Relaxed structures from a DFT study of the gas-phase protolysis Mo(CH2CHCH2)4 + HCOOH → Mo(CH2CHCH2)3(HCOO) + CH3CHCH2

They can include metastable forms and fragments. Learned potentials proposed many of the starting structures.

A free molecule (10 C, 16 H, 1 Mo and 2 O atoms, singlet), relaxed in ωB97X-D3(BJ):
29
pbc="F F F"
Mo 0.019 0.156 -0.065
C 1.146 -1.104 -1.629
H 0.44 -1.294 -2.436
H 2.109 -0.694 -1.945
C 1.103 -1.809 -0.419
H 2.034 -1.908 0.141
C -0.13 -2.1 0.216
H -0.073 -2.468 1.246
H -0.97 -2.507 -0.348
C 2.036 0.892 0.648
H 1.929 1.973 0.761
H 2.933 0.569 0.111
C 1.529 0.033 1.651
H 1.997 -0.939 1.825
C 0.261 0.255 2.21
H -0.166 -0.503 2.87
H -0.097 1.276 2.363
C -2.094 -0.024 0.765
H -2.367 0.7 1.537
H -2.316 -1.063 1.014
C -2.149 0.423 -0.578
H -2.347 1.482 -0.761
C -1.628 -0.361 -1.615
H -1.779 -1.441 -1.64
H -1.496 0.112 -2.592
O 0.365 1.694 -1.619
C 0.019 2.626 -0.845
H 0.058 3.678 -1.188
O -0.366 2.346 0.322
